First-principles data

Q: What does transition-state theory with Eckart tunneling on ωB97M-V//ωB97X-D3(BJ) give for the gas-phase conversion of MoOF4 to MoO(CH3O)F3 via protonolysis by CH3OH with release of HF (remark: this method missed its lab check on rates)?
A: The log10 P_rxn (per collision, T = 100 °C, high-pressure limit) is -5.9, the log10 P_rxn (per collision, T = 200 °C, high-pressure limit) is -5.7, the log10 P_rxn (per collision, T = 300 °C, high-pressure limit) is -5.5 and the log10 P_rxn (per collision, T = 400 °C, high-pressure limit) is -5.4.

Task: estimate the HSE06-D3(BJ)//r2SCAN+rVV10 result for bis(ethylcyclopentadienyl)ruthenium adsorbed on a full inhibitor layer of (diethylamino)trimethylsilane (bound by SiMe3(NEt2) + H* → SiC3H9* + C4H11N; 2.8 per nm²) on a-SiO2 with an OH site density of 4.1 sites/nm² (1.45 nm² cell) (remark: not checked against measurements; one patch of a glass that a learned potential made; the slab has a lower form).
Answer: molecular adsorption energy, E(surface + molecule) − E(surface) − E(molecule) -0.65 eV

Task: estimate the r²SCAN result for a Si dangling bond (backed by two O and one Si) with added F near the interface of SiO2 on Si(111) (1.4 Å into the amorphous SiO2 from interface 1) (remark: one site in one model; shallow levels aren't counted; a lower structure may be missing).
Answer: stable defect charge state q from VBM to CBM of Si 0.00 e

Task: estimate the B2GP-PLYP-D3(BJ)//ωB97X-D3(BJ) result for the gas-phase dissociative ionization e⁻ + SiH(NMe2) → Si(NMe2)⁺ + H + 2 e⁻ (remark: not checked against measurements).
Answer: thermochemical reaction threshold ΔE(0 K) 9.47 eV

Task: estimate the HISS + one-dimensional multiphonon theory with HSE06 coupling result for gallium-site tungsten (W_Ga) in IGZO in P2/m (with its cations ordered, net spin 0 μB at charge +3 and 1 μB at charge +2) (remark: from an extrapolated curve; other routes probably dominate; such values missed their lab check badly, and real capture can be far faster).
Answer: σ_n(T = 300 K) for direct multiphonon capture of an electron at a defect of charge +3 8.4e-16 cm²

Q: What does HISS + one-dimensional multiphonon theory with HSE06 coupling give for oxygen in an interstitial position (O_i) in beta-silicon nitride (net spin 1 μB at charge +1 and 0 μB at charge 0, in a metastable form at charge 0) (remark: from an extrapolated curve; such values missed their lab check badly, and real capture can be far faster)?
A: The hole-capture cross section of the 0 charge state at room temperature, direct multiphonon process is 1e-14 cm².

Q: What does harmonic transition-state theory on rev-vdW-DF2 give for the SiH2I* → SiH2* + I* step on the Si-terminated PtSi(011) slab (axes b < a < c) (remark: this method missed its lab check on barriers)?
A: The lg(k_fwd/s⁻¹) at 200 °C is 10.4, the lg(k_fwd/s⁻¹) at 300 °C is 10.7, the lg(k_fwd/s⁻¹) at 400 °C is 11.0 and the base-10 logarithm of the per-site reverse rate constant in s⁻¹ at 300 °C and unit coverages is 8.0.

Task: estimate the r2SCAN+rVV10 on rescaled rev-vdW-DF2 geometries result for P_ad on the (111) face of Ir (1.7 P atoms/nm², most stable site) (remark: the same calculation in rev-vdW-DF2 missed its lab check on pure metals).
Answer: adsorption energy for PH3(g) + * → P* + 3/2 H2(g) (negative if exothermic) -2.41 eV

Task: estimate the r2SCAN ΔSCF on r2SCAN+rVV10 geometries result for a surface O atom (bonded to 2 Hf, and to Ga of the adsorbate; level with the adsorbate-free surface's top heavy atom) beside intact adsorbed GaEt3 on bare monoclinic HfO2(-111) (coverage 0.76 per nm²) (remark: its lab check passed, but had no case like this).
Answer: O 1s binding energy (referenced to the vacuum level of the adsorbate-free surface, calibrated to one measured line) 534.88 eV, ΔBE(O 1s) vs. the substrate peak -0.60 eV, initial-state contribution to the O 1s core-level shift relative to the substrate peak -0.75 eV and final-state (screening) contribution to the O 1s binding energy shift from the substrate line 0.15 eV

Task: estimate the r²SCAN result for tungsten-site nickel (Ni_W) in tungsten mononitride in Pm-3m.
Answer: QTAIM atomic charge q(Ni) 0.66 e, magnetic moment on the Ni atom 0.91 μ_B, trace of the relaxation volume tensor -2.9 Å³ and d_min(Ni-N) 2.05 Å

Task: estimate the HSE06 result for a gallium–vacancy defect pair (Ga_Si–v_Si) in zinc-blende Si0.5Ge0.5 (an ordered alloy, net spin 1 μB at charge -2 and 0 μB at charge -3) (remark: the same atoms are lower as another defect; the pair isn't bound at some charges; such barriers missed their lab check, and real ones can be far lower).
Answer: classical electron-capture energy barrier from the crossing of the configuration-coordinate curves, initial charge -2 0.01 eV, electron capture barrier from Marcus theory (initial charge state -2) 0.01 eV and Marcus barrier for valence-band hole capture by the -3 charge state 1.41 eV

Task: estimate the optB88-vdW//rev-vdW-DF2 result for the reaction SiCH3* → CH3* + Si* on Si-terminated hexagonal MoSi2(10-11) (remark: the same calculation in rev-vdW-DF2 missed its lab check).
Answer: E_TS − E_IS, with the adsorbed reactant as initial state 1.49 eV

Task: estimate the RPBE//r2SCAN+rVV10 result for an inhibitor layer of butylamine (bound by BuNH2 → C4H10N* + ½ H2) on pristine (100) surface of TiN (1.78 nm² cell) (remark: r2SCAN+rVV10 missed its lab check on layers' densities and losses; its electronic state is in doubt).
Answer: incremental reaction energy per molecule from 4.5 to 5 molecules per nm² 0.26 eV, incremental reaction energy per molecule from 5 to 5.6 molecules per nm² 1.03 eV and incremental reaction energy per molecule from 5.6 to 6.2 molecules per nm² 2.46 eV

Task: estimate the r2SCAN+rVV10//rev-vdW-DF2 result for the surface reaction cyclo[CH(CH2CH3)CH2CH2CH2CH2](ads) → cyclo[C(CH2CH3)CH2CH2CH2CH2](ads) + H(ads) on Rh(211) (remark: the same calculation in rev-vdW-DF2 missed its lab check; the slab's lower magnetic state isn't used).
Answer: E_TS − E_IS, with the adsorbed reactant as initial state 0.41 eV and transition-state energy relative to the gas-phase reactant -0.81 eV

Task: estimate the B3LYP-D4/C-PCM with no outer waters result for the aqueous species SnF4(OH)2²⁻ (octahedral, singlet).
Answer: O–H bond length for the most positively charged H 0.969 Å, ZPE 84.4 kJ/mol and CN(Sn) 6

Q: What does r2SCAN+rVV10 give for cubic zinc-blende GaN with 12.5% of the cations substituted by Ca and 12.5% by Si (stress-free, one quasi-random Ga36Ca6Si6N48 cell)?
A: The average Bader charge of Ga is 1.64 e, the average Bader charge of Si is 3.12 e, the average Bader charge of Ca is 1.44 e and the average Bader charge of N is -1.80 e.